{"compound": "Bi2Te3", "space_group": "R-3m", "system": "sheet, 2 layers", "method": "HSE06@PBE", "electron affinity χ [eV]": 4.21, "expt.": "Bi2Te3 (R-3m): electron affinity 5.2 eV"}